Computed values

crystal  case  method  remark  result
2H-MoS2 (P63/mmc) with N on 1.56% of the S sites (5.8×10²⁰ cm⁻³)  bulk layered crystal, periodic array of neutral dopants, at the undoped r2SCAN+rVV10 lattice, no spin-orbit coupling  TASK on r2SCAN+rVV10 geometries  the same calculation in HSE06 missed its lab check  optical effective mass (undoped host with as many holes in jellium) 0.813 m_e; unscreened plasma energy (undoped host with as many holes in jellium) 0.989 eV
2H-WSe2:Sb (P63/mmc, [Sb] = 3.2×10²⁰ cm⁻³, 1% of Se sites)  bulk layered host at its undoped r2SCAN+rVV10 lattice constants, regularly spaced neutral dopants, without spin-orbit effects  TASK on r2SCAN+rVV10 geometries  the same calculation in HSE06 missed its lab check; the sampled k-points may miss some valleys  optical effective mass (undoped host with as many holes in jellium) 0.820 m_e; unscreened plasma energy (undoped host with as many holes in jellium) 0.736 eV
α-Ga2O3 (R-3c) with Si on 3.12% of the Ga sites (1.3×10²¹ cm⁻³)  periodic array of neutral dopants, at the undoped r2SCAN lattice, no spin-orbit coupling  HSE06 on r2SCAN geometries  this method missed its lab check  optical effective mass (undoped host with as many electrons in rigid bands) 0.422 m_e; unscreened plasma energy (undoped host with as many electrons in rigid bands) 2.06 eV
Zn-doped BAs (F-43m, 6.25% of B sites substituted, 2.3×10²¹ cm⁻³)  periodic dopants in the neutral charge state, lattice vectors of the r2SCAN-relaxed undoped host, spin-orbit effects omitted  HSE06 on r2SCAN geometries  this method missed its lab check  optical effective mass (undoped host with as many holes in rigid bands) 0.380 m_e; unscreened plasma energy (undoped host with as many holes in rigid bands) 2.88 eV
InAlP2 (P-4m2) with Mg on 6.25% of the In sites (6.8×10²⁰ cm⁻³)  ordered alloy, periodic array of neutral dopants, at the undoped r2SCAN lattice, no spin-orbit coupling  TASK on r2SCAN geometries  the same calculation in HSE06 missed its lab check  optical effective mass (undoped host with as many holes in jellium) 0.651 m_e; unscreened plasma energy (undoped host with as many holes in jellium) 1.20 eV
InAlP2 (P-4m2) with Mg on 3.12% of the In sites (3.4×10²⁰ cm⁻³)  ordered alloy, periodic array of neutral dopants, at the undoped r2SCAN lattice, no spin-orbit coupling  TASK on r2SCAN geometries  the same calculation in HSE06 missed its lab check  optical effective mass (undoped host with as many holes in jellium) 0.581 m_e; unscreened plasma energy (undoped host with as many holes in jellium) 0.898 eV
2H-WSe2:Br (P63/mmc, [Br] = 5.0×10²⁰ cm⁻³, 1.56% of Se sites)  bulk layered host at its undoped r2SCAN+rVV10 lattice constants, regularly spaced neutral dopants, without spin-orbit effects  LAK on r2SCAN+rVV10 geometries  the same calculation in HSE06 missed its lab check  optical effective mass (undoped host with as many electrons in rigid bands) 0.557 m_e; unscreened plasma energy (undoped host with as many electrons in rigid bands) 1.12 eV
GaP (F-43m) with Se replacing 1.56% of the P atoms (3.9×10²⁰ cm⁻³)  periodic dopants in the neutral charge state, lattice vectors of the r2SCAN-relaxed undoped host, spin-orbit effects omitted  LAK on r2SCAN geometries  the same calculation in HSE06 missed its lab check  optical effective mass (undoped host with as many electrons in rigid bands) 0.400 m_e; unscreened plasma energy (undoped host with as many electrons in rigid bands) 1.15 eV
anatase TiO2 (I41/amd) with a 1.56% H fraction on the O sublattice (9.1×10²⁰ cm⁻³)  periodic dopants in the neutral charge state, lattice vectors of the r2SCAN-relaxed undoped host, spin-orbit effects omitted  LAK on r2SCAN geometries  the same calculation in HSE06 missed its lab check  optical effective mass (undoped host with as many electrons in rigid bands) 0.905 m_e; unscreened plasma energy (undoped host with as many electrons in rigid bands) 1.18 eV